crystal	case	theory	remark	result
α-Al2O3 (0001) (hydroxylated, bridging OH: 15.3 nm⁻²)	C atom (in a molecule with no bond to the surface; bonded to O and 2 C; one of 6 alike) of intact adsorbed Ir(acac)3, coverage 0.73 per nm²	r²SCAN+rVV10	-	bond distance R(C–O) 1.28 Å; minimum C–C bond length 1.40 Å; longest C–C bond length 1.50 Å; vertical position with respect to the top non-H surface atom prior to adsorption 5.9 Å
uncovered (110) face of tungsten	C atom (in C4O4W; bonded to O and W, and to 3 W of the surface; one of 2 alike) of the adsorbed product of the step W(CO)5* → W(CO)4* + CO* (earlier: W(CO)6 dissociates at its bond to CO), coverage 0.88 per nm²	r²SCAN+rVV10	the product may have lower forms	bond distance R(C–O) 1.39 Å; bond distance R(C–W) 2.11 Å; minimum adsorbate–substrate bond length d(C–W) 2.12 Å; maximum C–W bond distance to the substrate 2.28 Å; vertical position with respect to the top non-H surface atom prior to adsorption 1.4 Å
Si(100)-(2×1), with one H on each dimer atom	C atom (in C5H7NiO2; bonded to O and 2 C; one of 2 alike) of the adsorbed product of the step Si-H* + Ni(acac)2 → Si-Ni(acac)* + Hacac, coverage 0.85 per nm²	r²SCAN+rVV10	the product may have lower forms	bond distance R(C–O) 1.28 Å; minimum C–C bond length 1.39 Å; longest C–C bond length 1.50 Å; vertical position with respect to the top non-H surface atom prior to adsorption 3.3 Å
bare Cu(100)	C atom (in C6H5CoO; bonded to O and Co, and to 2 Cu of the surface) of the adsorbed product of the step CoCp(CO)2 → Co(C5H5)(CO)* + CO*, coverage 0.99 per nm²	r²SCAN+rVV10	the product may have lower forms	bond distance R(C–O) 1.20 Å; bond distance R(C–Co) 1.72 Å; minimum adsorbate–substrate bond length d(C–Cu) 2.04 Å; maximum C–Cu bond distance to the substrate 2.31 Å; vertical position with respect to the top non-H surface atom prior to adsorption 1.7 Å